DFT results

formula  system  theory  remark  result
Pd segregated at the Σ5 (310)[001] symmetric tilt grain boundary in fcc Cu  A = 0.81 nm² per solute  r2SCAN  this method missed its lab check  minimum segregation energy over all sites, relative to a substitutional site in bulk Cu (negative if bound) -0.47 eV
Mn at the coincidence interface of Cu(111) with Ti-terminated TiN(111)  substituting for Cu 1.1 Å from the interface plane, one solute atom per 0.66 nm², matched at 4:3 surface cells, rotated by 30°, TiN strained by -2.4% and -2.4%  r2SCAN  not checked against measurements; an idealized interface, with no sites tried inside the TiN  segregation energy ΔE_seg from a bulk Cu substitutional site (negative if bound) 0.07 eV
Bi at the Cu(111)/TaN(0001) coincidence interface with N-terminated WC-type TaN  1 solute per 0.66 nm², 4:3 surface unit cell match, twist angle 30°, TaN strain -0.6% and -0.6%  r2SCAN  not checked against measurements; an idealized interface, with no sites tried inside the TaN  minimum segregation energy over all sites, relative to a substitutional site in bulk Cu (negative if bound) 0.15 eV
antimony at the coincidence-lattice interface of copper (111) with the (0001) face of β-phase Si₃N₄  on the most strongly compressed Cu site, 0.50 nm²/solute, 9:1 matched surface cells, rotated 0°, Si₃N₄ strained by -0.3%/-0.3%  r2SCAN  not checked against measurements; an idealized interface, with no sites tried inside the Si3N4  segregation energy ΔE_seg from a bulk Cu substitutional site (negative if bound) -0.05 eV